DFT results

* Co1 Fe3 Ni1 in P4mm: DFT-PBEsol (remark: without LO-TO splitting) highest Γ-point phonon frequency 325 cm-1
* Ag1 Pb4 in Ccce: LAK electronic DOS in a window of about ±0.4 eV centered on the Fermi energy 0.456 states/eV per atom
* InGa4As5 in I-4m2, (100) surface, 6.1 Å film: DFT-HSE06 VBM depth below vacuum 5.28 eV
* Ge3 Mg1 Sr1 in Cmcm, (110) surface plane, 8.5 Å film: DFT (LDA) electronic DOS in a window of about ±0.2 eV centered on the Fermi energy 0.336 states/eV per atom
* Sc2CuGe2 in C2/m, (010) surface, 6.0 Å film: DFT-r2SCAN work function Φ 3.95 eV
* In2Ga3As3Sb2 in Cm: r²SCAN+D3(BJ)-ATM formation enthalpy -0.30 eV/atom
* Au2 Nb1 in P6/mmm: optB88-vdW electronic DOS in a window of about ±0.4 eV centered on the Fermi energy 0.379 states/eV per atom
* Al1 As2 Hf6 in P-62m: DFT-PBEsol bulk elastic modulus 137 GPa